MACE-MPA-0 (machine-learned potential) gives MgAs2 (space group I4122, tetragonal) a second-order elastic constant C44 of 14.60 GPa and an isotropic Poisson ratio (VRH) of 0.390.

r²SCAN+SOC predicts that Sc2AuTl (space group P4/mmm, tetragonal) has a mean atomic volume of 21.0 A^3/atom.

PBEsol predicts that LaYNi2Au (space group Amm2, orthorhombic) ((1,1) superlattice) has a mean atomic volume of 19.5 A^3/atom.

HSE06 gives a 2D slab of Ge2SeTe (parallel bilayer, Se over a deeper Ge site of the adjacent layer) (remark: doubtful) a WF of 3.28 eV.

PBEsol predicts that NbNiPt (space group Pmmm, orthorhombic) ((1,1) superlattice) has a near-Fermi-level density of states (DOS, window half-width ≈ 0.4 eV) of 0.694 states/eV per atom.

PBEsol gives Ta2Nb2C3 (space group R3m, rhombohedral) ((4,4) superlattice) a near-Fermi-level density of states (DOS, window half-width ≈ 0.4 eV) of 0.298 states/eV per atom.

MVS predicts that Ba2CuZn4Ge3 (space group P-4m2) has a near-Fermi-level density of states (DOS, window half-width ≈ 0.4 eV) of 0.301 states/eV per atom.

r2SCAN predicts that CrGeO2 (space group R-3m) has a near-Fermi-level density of states (DOS, window half-width ≈ 0.4 eV) of 0.117 states/eV per atom, a DOS spin polarization near EF of 12.71 % and a maximum atom-resolved spin moment of 2.874 μ_B.

AM05 gives Cs2PdBiSb (space group C2/m, monoclinic) ((2,2) superlattice) (remark: doubtful: it includes the strain energy of another functional's geometry) an E_f of -0.51 eV/atom.

rev-vdW-DF2 predicts that RbTlF2 (space group Amm2, orthorhombic) ((1,1) superlattice) has a calculated E_gap of 3.07 eV.

PET-MAD-S 1.6 (machine-learned potential) predicts that HfNbPt2Si2 (space group Pmn21) has a mean atomic volume of 15.6 A^3/atom.

TASK gives a 2D slab of VSe2H (bilayer, 0° twist, Se atop Se) a calculated direct band gap of 2.128 eV.

MACE-MPA-0 (machine-learned potential) predicts that CoAgCu4 (space group Amm2) (1 + 1 superlattice) has a mean atomic volume of 12.9 A^3/atom.

r2SCAN gives PdPtZn2O4 (space group R-3m, rhombohedral) ((1,1) superlattice) a near-Fermi-level density of states (DOS, window half-width ≈ 0.4 eV) of 0.601 states/eV per atom.

MS0 gives damiaoite (PtIn2) a near-Fermi-level density of states (DOS, window half-width ≈ 0.4 eV) of 0.375 states/eV per atom.

HSE06 predicts that MgRu2CoC (space group P4/mmm, tetragonal) (remark: doubtful: it includes the strain energy of another functional's geometry) has an E_f of 0.08 eV/atom.

WC gives AgCu (space group Cmmm, orthorhombic) a mean atomic volume of 14.2 A^3/atom.

r2SCAN gives AgHfZrPd (space group P4mm, tetragonal) an E_f of -0.42 eV/atom.

MS2 gives SnPbSb2O4ICl (space group Amm2, orthorhombic) ((1,1) superlattice) an electron effective mass of 0.49 m_0.

PET-OMat-S (machine-learned potential) predicts that TiSnS4 (space group P-4m2) (2 + 2 superlattice) has a G_Hill of 25.30 GPa, a Young's modulus E in the Hill approximation of 62.78 GPa, an isotropic Poisson ratio (VRH) of 0.241, a polycrystalline longitudinal sound velocity of 4.503 km s⁻¹, a S-wave velocity of the polycrystalline material of 2.631 km s⁻¹ and an elastic Debye temperature θD of 308.5 K.

RPA@r²SCAN predicts that Ta2WAl (space group P4/mmm, tetragonal) has an E_f of -0.13 eV/atom.

r2SCAN predicts that OsCoSn4 (space group I422) has a near-Fermi-level density of states (DOS, window half-width ≈ 0.4 eV) of 0.603 states/eV per atom.

r²SCAN+rVV10 predicts that MnNiSeS (space group P-4m2, tetragonal) ((4,4) superlattice) has a density of 5.447 g cm⁻³, a nearest-neighbor distance averaged over all atoms of 2.226 Å, a unit-cell parameter a of 3.606 Å, a unit-cell edge length c of 21.06 Å, a mean S–neighbor distance (4 nearest neighbors) of 2.179 Å and a mean Se–neighbor distance (4 nearest neighbors) of 2.312 Å.

LDA predicts that AgCdInS3 (space group Cm, monoclinic) (remark: doubtful: it includes the strain energy of another functional's geometry) has an E_f of -0.54 eV/atom.

PBEsol gives Ga2Se2S (space group I41md, tetragonal) a lowest photon energy hν with α ≥ 10 μm⁻¹ of 2.918 eV, a power reflection coefficient at 589 nm of 24.20 %, an index of refraction at 589 nm of 2.931, an extinction coefficient κ (λ = 589 nm) of 0.115, an index of refraction at 193 nm of 1.779 and an extinction coefficient κ (λ = 193 nm) of 2.124.

r²SCAN+rVV10 gives Sc4Fe4Si3Ge (space group Pm, monoclinic) (remark: doubtful: it includes the strain energy of another functional's geometry) an E_f of -0.51 eV/atom.

r²SCAN-L predicts that TaTiIr10 (space group Pmmm) (1 + 1 superlattice) (remark: doubtful: it includes the strain energy of another functional's geometry) has an E_f of -0.44 eV/atom.

PBEsol gives Ru3AsP (space group P3m1, trigonal) ((3,3) superlattice) an E_f of -0.29 eV/atom.

r2SCAN predicts that SrYLuH8 (space group Pmm2) (2 + 2 superlattice) has an E_f of -0.49 eV/atom.

PBEsol predicts that Co8FeAg (space group P2/c) (2 + 2 superlattice) has an E_f of 0.16 eV/atom.

PBEsol predicts that Y2Si3Ge3 (space group C2/m) (2 + 2 superlattice) has a mean atomic volume of 19.2 A^3/atom.

r2SCAN gives HfZrTeSe (space group Pm, monoclinic) ((2,2) superlattice) a mean atomic volume of 22.5 A^3/atom.